DFT results

At the MS-B86bl level, orthorhombic yttrium orthoferrite [Pnma, orthorhombic] shows a net magnetic moment μ of 0.56 Bohr magnetons per atom.
According to hybrid DFT (HSE06), a substitutional Hf impurity at the Nb site (Hf_Nb) (site 1 of 3) in trigonal Ta5Nb3C2N2 [P3m1, trigonal] (on 1 of 12 sublattice sites) (remark: doubtful: it includes the strain energy of another functional's geometry) has a ΔE_sub of -0.21 eV.
At the DFT (LDA) level, rhombohedral Cd4ZnSeTe4 (11-20) [R3m, rhombohedral] (8.9 Å thick layer) shows an IP of 5.57 eV.
At the DFT (PBEsol) level, a neutral Cs-site vacancy (V_Cs) in orthorhombic CsPO3 (cesium metaphosphate) [Pnma, orthorhombic] (cell size N_atoms = 40) (remark: doubtful: the cell isn't fully relaxed) shows a net μ_spin per cell of 0.355 μ_B and a largest atomic spin magnetic moment of 0.073 μ_B.
At the DFT (r2SCAN) level, CaCu4Zn2 [I4/mmm] shows a formation enthalpy of -0.13 eV atom⁻¹.
According to HSE03, tetragonal TaGa2Al (100) [I4/mmm, tetragonal] (11.4 Å thick layer) has a DOS near EF (about ±0.2 eV) of 0.307 states/eV per atom.
According to optB86b-vdW, cubic TiRhCoZn [F-43m, cubic] has a DOS near EF (about ±0.4 eV) of 0.330 states/eV per atom.
At the DFT (r2SCAN) level, a substitutional As impurity at the Te site (As_Te) in rhombohedral Cd3ZnSe3Te [R3m, rhombohedral] (on 1 of 4 sublattice sites) shows a computed maximum gap around the Fermi energy of 0.971 eV and a computed HOMO-LUMO energy gap ΔEHL of 0.000 eV.